Ga2TaNbO8 (No. 8) | PBEsol | ΔEf -2.4 eV/atom
Zr2PdIrCu2In2 (P-4m2) | r2SCAN | ΔEf -0.5 eV/atom
Nb6InBi (No. 200) | MACE-MPA-0 (machine-learned potential) | ΔEf 0.0 eV/atom
In2AlGaSe6 (No. 1) | PET-MAD-S 1.6 (machine-learned potential) | ΔEf -0.8 eV/atom